Computed values

Crystal  System  Functional  Ge-Ge distance at the transition state (a bond that the reaction forms, shorter of two) [Å]  Ge-Ge distance at the transition state (a bond that the reaction forms, longer of two) [Å]  Transition-state interatomic distance of the Ge–Ge bond broken in the reaction [Å]  Lower bound on the TS imaginary frequency [cm^-1]
otherwise hydrogen-terminated Si(001) 2x1 surface with rebonded SB-type steps  reaction Ge2H6(g) → GeH3* + GeH3* (dissociative adsorption) at two neighbouring rebonded atoms at a step's foot (bare Ge and bare Ge), surface cell area 4.73 nm²  r2SCAN+rVV10  2.81  3.03  2.57  102